{"compound": "hexagonal CdPd2", "space_group": "P6_3/mmc, No. 194", "method": "AM05", "formation energy [eV per atom]": -0.25}